| compound | space group | system | method | remark | result |
|---|---|---|---|---|---|
| In4HgTe3 (110) | P2/c | 11.1 Å thick | r²SCAN | - | mean distance to the nearest neighbour 2.978 Å; distance between the film's outermost nuclei 10.15 Å; shortest distance between two atoms 2.867 Å |
| VCoGe | Pnma | (010) surface, 3.6 Å film | r²SCAN | - | mean distance to the nearest neighbour 2.299 Å; distance between the film's outermost nuclei 2.770 Å; shortest distance between two atoms 2.265 Å |
| BaPdO3 (010) | C2/m | 11.3 Å thick | HSE06 | - | mean distance to the nearest neighbour 2.122 Å; distance between the film's outermost nuclei 10.77 Å; shortest distance between two atoms 1.956 Å |
| CaNiSi2 | - | (11-20) film, about 8 Å thick (on the ordered crystal's own axes), with Sr for the outermost Ca | GGA-PBEsol | - | mean distance to the nearest neighbour 2.469 Å; height between the outermost atoms 6.496 Å; distance from a replaced site to the nearest atom of the rest of the film 3.148 Å |
| WNi2 | - | slab cut parallel to the (110) plane, approximately 11 Å thick, {111} in cubic notation, with iron replacing the outermost nickel | GGA-PBEsol | - | mean distance to the nearest neighbour 2.514 Å; height between the outermost atoms 8.473 Å; distance from a replaced site to the nearest atom of the rest of the film 2.508 Å |
| Li3OsO4 | C2/m | (010) surface, 4.3 Å film | r²SCAN | not the ground state | mean distance to the nearest neighbour 1.843 Å; distance between the film's outermost nuclei 4.596 Å; shortest distance between two atoms 1.739 Å |
| mercury diiodide | I4_1/amd | freestanding sheet, 1-layer | HSE06+D3 | - | mean distance to the nearest neighbour 2.818 Å; height between the outermost atoms 6.633 Å; lattice constant a 8.884 Å |
| PdAl2 | - | slab cut parallel to the (110) plane, roughly 15 Å in thickness, outermost Al sites occupied by Si | GGA-PBEsol | - | mean distance to the nearest neighbour 2.489 Å; height between the outermost atoms 12.29 Å; distance from a replaced site to the nearest atom of the rest of the film 2.416 Å |